First-principles data

Compound & Case & Functional & Remark & Result \\
\hline
SrTiO$_{3}$ (perovskite, 4 f.u. cell, 1 Ba in place of Sr) & (001) film clamped to the lattice of SrRuO3, space group Pm, pseudocubic axes a ≤ b & PBEsol on r2SCAN+rVV10 geometries & not checked against measurements; for one orientation of the dopants & average Born effective charge of Ba along the a axis 2.75 e; average Born effective charge of Ba along the b axis 2.75 e; ⟨Z*$_{cc}$⟩ of Ba 2.76 e; average Born effective charge of Sr along the a axis 2.56 e; average Born effective charge of Sr along the b axis 2.56 e; ⟨Z*$_{cc}$⟩ of Sr 2.59 e \\
BaTiO$_{3}$ in its perovskite form & (111) film at +2% biaxial strain, space group Cm, pseudocubic axes a ≤ b ≤ c & PBEsol on r2SCAN+rVV10 geometries & not checked against measurements & average Born effective charge of Ba along the a axis 2.78 e; average Born effective charge of Ba along the b axis 2.80 e; ⟨Z*$_{cc}$⟩ of Ba 2.79 e; average Born effective charge of Ti along the a axis 5.83 e; average Born effective charge of Ti along the b axis 5.72 e; ⟨Z*$_{cc}$⟩ of Ti 5.71 e \\
SrTiO$_{3}$ (perovskite, 4 f.u. cell, 3 Ba in place of Sr) & lowest arrangement found, (001) film at -1% biaxial strain, space group Pm, pseudocubic axes a ≤ b & PBEsol on r2SCAN+rVV10 geometries & not checked against measurements; functionals give different space groups; for one orientation of the dopants & average Born effective charge of Ba along the a axis 2.76 e; average Born effective charge of Ba along the b axis 2.76 e; ⟨Z*$_{cc}$⟩ of Ba 2.83 e; average Born effective charge of Sr along the a axis 2.58 e; average Born effective charge of Sr along the b axis 2.58 e; ⟨Z*$_{cc}$⟩ of Sr 2.65 e \\